1. CaZnSiGeN₄ (I-4, No. 82): r2SCAN excess enthalpy over a mechanical mixture of I-4 CaZnSi₂N₄ and I-4 CaZnGe₂N₄ 16.12 meV/atom